First-principles data

InGaZnO4 (P2/m), Sn on Ga's site next to a vacancy of In, with its cations ordered, on the In site with 6 O neighbours at a mean 2.19 Å, net spin 2 μB at charge 0 and 1 μB at charge -1 | HISS (remark: one charge is never the lowest (negative U); the same atoms are lower as another defect; such values missed their lab check) | relaxation energy (charge 0, from the geometry of charge -1) 1.27 eV | Huang Rhys factor (charge 0, from the geometry of charge -1) 40 | effective phonon energy (charge 0, along the 0/-1 configuration coordinate) 28 meV | relaxation energy (charge -1, from the geometry of charge 0) 1.37 eV | Huang Rhys factor (charge -1, from the geometry of charge 0) 38 | effective phonon energy (charge -1, along the 0/-1 configuration coordinate) 33 meV
hexagonal Os (osmium) (P63/mmc), substitutional Ag | RPBE on r2SCAN geometries (remark: not checked against measurements) | solution energy (against bulk Ag) 2.61 eV
otherwise adsorbate-free β2(2×4) GaAs(001), reaction PH2* + H* → PH* + H2(g) (elimination from an adsorbed fragment; the group's H leaves with the other site's H) at a threefold atom at the trench's edge and the dimer atom that it bears (Ga-PH2 and As-H), A = 2.55 nm² per surface cell | transition-state theory on RPBE//r2SCAN+rVV10 (remark: not checked against measurements) | log10 of the rate constant of crossing the barrier in s⁻¹ (400 °C) -1.6 | log10 of the rate constant of crossing the barrier in s⁻¹ (550 °C) 1.0 | log10 of the rate constant of crossing the barrier in s⁻¹ (700 °C) 2.8
reaction of RuH2(PF3)4 with HCl to form RuHCl(PF3)4 and H2 in the gas phase | ωB97X-D3(BJ) | Ru-H distance (reacting bond in the first reactant) 1.63 Å | Ru-H Mayer bond order (reacting bond in the first reactant) 0.80 | Hirshfeld charge on the Ru in the first reactant -0.03 e | H-Cl distance (reacting bond in the second reactant) 1.28 Å | H-Cl Mayer bond order (reacting bond in the second reactant) 0.99
β-Si3N4 (10-10) surface without adsorbates, surface N atom (bonded to 3 Si, and to Hf of the adsorbate; 0.2 Å above the adsorbate-free surface's top heavy atom) beside reacted Hf(NMe2)4 (split into C6H17HfN3 (on N and Si), H (on N) and C2H6N (on Si)), at a coverage of 0.76/nm² | HSE06 ΔSCF on r2SCAN+rVV10 geometries (remark: its lab check passed, but had no case like this; other products may be lower) | core-level N 1s binding energy (from the vacuum level of the adsorbate-free surface, calibrated to one measured line) 404.69 eV | core-level N 1s binding-energy shift (relative to the substrate's own line) 1.11 eV
hydroxylated (111) surface of bixbyite-type In2O3 with a bridging OH coverage of 3.4 nm⁻², surface In atom (bonded to 5 O, and to Cl of the adsorbate; 1.3 Å below the adsorbate-free surface's top heavy atom) beside reacted HfCl4 (split into Cl3Hf (on In and O) and Cl (on In)), at a coverage of 0.56/nm² | PBEsol ΔSCF on r2SCAN+rVV10 geometries (remark: its lab check passed, but had no case like this; other products may be lower) | core-level In 3d5/2 binding-energy shift (relative to the substrate's own line) 0.43 eV
monoclinic ZrO2 (P21/c), C on O's site next to Mg on Zr's site, charge +1, spin 1/2, on the O site with 3 Zr at a mean 2.09 Å, about C1 symmetry, nucleus: Zr with 6 O at 2.02 to 2.33 Å and 1 C at 2.36 Å, 2.36 Å from the atom with the most spin | r2SCAN on HSE06 geometries (remark: this charge is never the stable one) | quadrupole coupling eQVzz/h of ⁹¹Zr 35.8 MHz | net spin on the atom (in its Voronoi cell) 0.093 electrons
W2C (P-31m), O trapped at a vacancy of C, the lowest of the inequivalent C sites, O next to 4 W and 2 C, including the vacancy's formation, O taken from O2 gas, removed C referred to the pure element | r2SCAN+rVV10 on rescaled r2SCAN geometries (remark: not checked against measurements) | solution energy (without zero-point energy) -1.20 eV | solution energy (with zero-point energy from r2SCAN) -1.14 eV
the reaction Rh(Cp)* + O* → Rh* + cyclo[CH(O)CHCHCHCH]* on Rh(100) | rev-vdW-DF2 | Rh-C distance in the transition state (breaking bond) 2.15 Å | C-O distance in the transition state (forming bond) 1.88 Å | magnitude of the transition state's imaginary frequency (rigid slab) 435 cm-1 | net Bader charge on the adsorbate in the transition state -0.76 e | zero-point correction to the forward barrier -0.10 eV
bilayer van der Waals heterostructure of MgCl2 on GaS in the antiparallel AbbA CbA configuration, stacking listed bottom to top, anions in uppercase, layers strained to a common in-plane lattice constant | r2SCAN+rVV10 (remark: not checked against measurements) | calculated band gap 2.71 eV
reconstructed hydroxylated tetragonal SrTiO3(001), SrO-terminated, with OH bridging two Sr and lattice OH, after replacing 5.0 OH per nm² by F, removal of one surface atom as SrF2(g), surface area of 1.21 nm² per cell | rev-vdW-DF2//r2SCAN+rVV10 (remark: not checked against measurements; an upper bound) | removal energy (at the easiest site found, with any ligands taken from the surface) 3.83 eV
nitrogen vacancy near the Al2SiO5/GaN(0001) interface, at a depth of 0.8 Å in GaN, measured from interface 2 between its N face (000-1) and Al2SiO5 | r2SCAN (remark: one site in one model; includes a wider rearrangement of the stack; the same calculation in HSE06 missed its lab check) | transition level above valence band of GaN (+3/+1) 0.18 eV
EtCp/CoSi2(110) (Co/Si-terminated), in-plane cell area 1.21 nm² | optB88-vdW//rev-vdW-DF2 (remark: not checked against measurements; lies above a mixture of thinner and denser layers in rev-vdW-DF2) | mean formation energy per adsorbate (4.1 per nm², against CH4(g) and H2(g)) 6.62 eV
(0001)-oriented α-Al2O3 with its surface hydroxylated to 15.3 bridging OH per nm², N atom (in a molecule with no bond to the surface; bonded to 2 C and Si; accepting an H bond from O) of intact adsorbed SiMe3(NMe2), at a coverage of 0.73/nm² | r2SCAN+rVV10 | bond length N-C 1.46 Å | bond length N-Si 1.76 Å | hydrogen-bond length from H to its acceptor (accepted from O) 2.03 Å | height above the adsorbate-free surface's top heavy atom 2.9 Å
F migration toward the interior of TiSi at its Si/Ti-terminated (210) facet, axes b < c < a, 1.0 F atoms/nm², from its most stable site on the surface to that up to 2.15 Å deep | RPBE on rescaled rev-vdW-DF2 geometries (remark: not checked against measurements) | overall barrier (without zero-point energy) 3.45 eV
a-Ga-Zn-O (cation ratio Ga:Zn = 2:1), Zn atom (bonded to 5 O; 2.07 Å from the defect) at an O vacancy with one H 3.6 Å away (charge -1; as H on metal; the missing O was bonded to 2 Ga and 1 Zn; the metals nearest to the vacant site are Ga at 1.5 Å, Ga at 1.6 Å, Zn at 2.1 Å, Ga at 3.2 Å and Ga at 3.2 Å) | r2SCAN (remark: such values missed their lab check; a learned potential made the glass; metals trap two of the electrons; includes a lasting rearrangement of the glass) | quadrupole coupling C_Q of ⁶⁷Zn -11.2 MHz | field-gradient asymmetry η 0.64
CH3 coadsorbed with a pre-existing acetylacetonate adlayer (2.6 acac per nm²) on a Co/Si-terminated CoSi(100) slab, 1.56 nm² cell, acac: acetylacetonate | rev-vdW-DF2 (remark: this method missed its lab check on clean surfaces) | adsorption energy (negative if bound) -1.60 eV
perovskite CaTiO3 with 2 Gd for Ca and 1 Ca vacancy in 8 formula units, lowest arrangement found, stress-free, space group Pm, pseudocubic axes a ≤ b ≤ c | PBEsol (remark: the same calculation in r2SCAN+rVV10 missed its lab check; the perovskite cell's tilts and polarity may come from its cation order; the cell is polar, so this may be a frozen ferroelectric's response) | soft-mode frequency along a 120 cm-1 | soft-mode frequency along b 80 cm-1 | soft-mode frequency along c 218 cm-1 | soft-mode share of the ionic permittivity along a 0.15 | soft-mode share of the ionic permittivity along b 0.10 | soft-mode share of the ionic permittivity along c 0.11
C-type yttria, F replacing O paired with Si replacing Y, charge -2, on the Y site with 6 O at 2.25 to 2.33 Å, atom: F with 3 Y at 2.19 to 2.39 Å and 4 O at 2.69 to 2.76 Å, part of the defect | PBEsol ΔSCF on r2SCAN geometries (remark: such values missed their lab check, which had only other elements) | core-level F 1s binding-energy shift (relative to F on O's site at charge +1) -1.93 eV
Ir(cyclo[CH2CH2CHCHCH2CHCHCH])Cp adsorbed on Ir(100) | RPBE//rev-vdW-DF2 (remark: the same calculation in rev-vdW-DF2 missed its lab check; an adsorbate's ring lies on the surface, and has nearly left its metal) | formation energy (against Ir(s), CH4(g) and H2(g)) 14.97 eV
uncoated RuAl(110) substrate, ordered monolayer of the carboxylic acid C8H8O2 (R-COOH → RCOO* + ½ H2, R = benzyl), areal density 3.99 nm⁻², 2-molecule supercell | rev-vdW-DF2 (remark: this kind of calculation missed its lab check; r2SCAN+rVV10's magnetism here may be an artefact; such tilts were far too large) | mean tilt of the tails from the surface normal 68 degrees
a shorted capacitor of polar (Pca21) ZrO2 (111) between Ru(0001) electrodes, 6 cation planes thick, hcp Ru strained to fit the film, abrupt single-domain model, polarization counted from cubic fluorite, with 1/2 O added for each outermost cation at its top interface, polarized toward the top interface | PBEsol with a finer k-mesh on r2SCAN+rVV10 geometries (remark: the same calculation in HSE06 missed its lab check) | electron barrier (interface that the polarization points away from) 1.43 eV | electron barrier (interface that the polarization points toward) 1.90 eV | hole barrier (interface that the polarization points away from) 2.40 eV | hole barrier (interface that the polarization points toward) 1.94 eV
otherwise clean Ge(001)-2×1, reaction SbH* → Sb* + H* (decomposition of an adsorbed fragment; the group's H moves to a surface Ge atom that is two bonds from its site) bridging the two atoms of one dimer (Ge and Ge), 2.56 nm² cell | transition-state theory on HSE06-D3(BJ)//r2SCAN+rVV10 (remark: r2SCAN+rVV10 missed its lab check on barriers) | log10 of the rate constant of crossing the barrier in s⁻¹ (300 °C) 5.3 | log10 of the rate constant of crossing the barrier in s⁻¹ (400 °C) 6.4 | log10 of the rate constant of crossing the barrier in s⁻¹ (500 °C) 7.2
amorphous oxide with a metal composition of In:Ga:Zn = 1:4:1, O atom (bonded to 3 Ga; 3.80 Å from the defect) at an O vacancy (charge 0; the missing O was bonded to 1 In and 3 Ga; nearest metals Ga at 1.5 Å, Ga at 2.0 Å, Ga at 2.4 Å, In at 2.5 Å and Ga at 3.2 Å) | HSE06 on r2SCAN geometries (remark: such values missed their lab check; a learned potential made the glass) | quadrupole coupling C_Q of ¹⁷O 4.56 MHz
Si–O bond cleavage by aqueous HF2⁻ in the low-k organosilicate cluster model Si(CH3)(OH)2-OSiH3, +1 explicit H2O, [etchant] = 1 M, associative route | ωB97M-V/SMD//B3LYP-D4 (remark: this method missed its lab check; with so few waters the separated reactants lie too high, so the etchant seems too reactive) | electronic energy of the reactant complex relative to the separated reactants -47.0 kJ/mol | electronic energy of the first transition state relative to the separated reactants (Si-F forms) -5.9 kJ/mol | electronic energy of the intermediate relative to the separated reactants (adduct) -24.0 kJ/mol | electronic energy of the second transition state relative to the separated reactants (Si-O breaks and H transfer) -15.8 kJ/mol | electronic energy of the product complex relative to the separated reactants -56.4 kJ/mol
zinc-blende Si0.5Ge0.5, Ir replacing Si, ordered compound, not a random alloy, M_tot(q = +1) = 0 μB, M_tot(q = 0) = 1 μB | HSE06 (remark: such barriers missed their lab check, and real ones can be far lower) | Marcus capture barrier (electron capture at charge +1) 0.39 eV | classical capture barrier from the configuration-coordinate curves (hole capture at charge 0) 0.46 eV | Marcus capture barrier (hole capture at charge 0) 0.31 eV
monoclinic HfO2 (P21/c), Rh on Hf's site, charge 0, spin 1/2, about C1 symmetry, nucleus: Hf with 7 O at 2.04 to 2.22 Å, 3.17 Å from the atom with the most spin | HSE06 | net spin on the atom (in its Voronoi cell) 0.001 electrons
Mn_3/ZnO(10-10) (wurtzite, bare surface), unreacted adsorbed state | PBEsol (remark: the same calculation in r2SCAN+rVV10 missed its lab check; rests on an intact structure that is metastable against reacting with the surface) | energy of the heaped or upright form less the flat-lying form -0.08 eV
(111) surface of SrF2, reaction Sr(CH3COO)* + F* + CH3COOH(g) → Sr(CH3COO)2* + HF(g) at a top Sr atom (originally bonded to 7 F), surface area of 1.29 nm² per cell | ωB97M-V//r2SCAN+rVV10 (remark: not checked against measurements) | reaction energy of the ligand's uptake 0.04 eV
CoCp2 adsorbed on Si(110), with one H on each top Si atom, molecular adsorption, coverage 0.80 nm⁻² | RPBE-D3//r2SCAN+rVV10 (remark: not checked against measurements) | adsorption energy (negative if bound) -0.35 eV
zinc blende AlN co-doped with 8.33% In and 8.33% La on the cation sites, fully relaxed Al40In4La4N48 supercell, one special quasi-random structure | r2SCAN+rVV10 (remark: not checked against measurements) | energy relative to the wurtzite phase 46.4 meV per formula unit
N-doped antipolar Pbca ZrO2 (3.12% of anion sites) with charge-compensating vacancies on 1.56% of the O sites, pseudomorphic to the polar phase's (111) plane biaxially strained by -2%, adopting its own minimum-energy orientation, Zr32O61N2 cell | r2SCAN (remark: not checked against measurements) | energy relative to the polar Pca21 film -9.8 meV per formula unit